DFT results

## InGa2As2Sb [P3m1]
PET-OMat-S (machine-learned potential) results
minimum optical phonon frequency ω_min at the Γ point (imaginary modes negative): 39.56 cm^-1

## WMoGe2Si2 [Cm]
PET-OMat-S (machine-learned potential) results
minimum optical phonon frequency ω_min at the Γ point (imaginary modes negative): 101.0 cm^-1